First-principles data

Co2B in I4/mcm, Be substituting for Co, 1 in 16 by SevenNet-l3i5 (machine-learned potential) => substitutional energy -0.1 eV
Sn3Ge3Si10 in Cm, In substituting for Ge (site 1 of 3), 1 in 6 by vdW-DF2 (remark: doubtful: it includes the strain energy of another functional's geometry) => substitutional energy 0.7 eV
Pt3Cu2Al3 in P4mm, Co substituting for Cu (next to 8 Al and 4 Pt), 1 in 8 by r²SCAN+rVV10 (remark: doubtful) => substitutional energy -0.3 eV
Ba3SiO5 in I4/mcm, Sr substituting for Ba (8-fold site), 1 in 12 by BEEF-vdW (remark: doubtful: it includes the strain energy of another functional's geometry) => substitutional energy -0.1 eV